Simulation summary

Within r²SCAN, Ba2CaMg9 [R-3m] is found to have a dNN(Mg–Mg) of 3.07 angstrom, a dNN(Ca–Mg) of 3.68 angstrom and a dNN(Ba–Mg) of 3.75 angstrom.
LiPt(SO4)2 [C2/m] was studied in r²SCAN, where its DOS effective mass md* of the conduction band equals 4.6 m_0, its Nc at 300 K equals 2.4e+20 cm⁻³, its E(next same-spin CB) − E(lowest CB) equals 0.23 eV, its mh* equals 8.3 m_0, its density-of-states mass md* for holes equals 9.4 m_0 and its 300 K effective density of valence-band states NV equals 7.2e+20 cm⁻³.
Within r²SCAN, VPd2Pt3 [P21/m] is found to have a net spin moment of 0.0 μB/atom.
Ni5RhIn3Sn3 [Pmm2] was studied in r²SCAN, where its rhodium electric field gradient (Vzz) equals -5.25 ×10²¹ V/m² and its η of the EFG at Rh equals 0.27.
Within r²SCAN, SrRh2Si [P63/mmc] is found to have a calculated E_gap of 0.0 eV.
Experiment gives Ce3Si2S8Cl (C2/c) a band gap of 2.77 eV (monoclinic). Ce3Si2S8Cl [C2/c] was studied in r²SCAN, where its calculated Eg^dir equals 0.98 eV.
Within r²SCAN, LaSc2Fe9 [R-3m] is found to have a bulk modulus B of 115 GPa.
Sr2FePt4Ge3 [P-4m2] was studied in r²SCAN, where its dNN(Pt–Ge) equals 2.50 angstrom, its dNN(Fe–Pt) equals 2.53 angstrom and its dNN(Sr–Pt) equals 3.33 angstrom.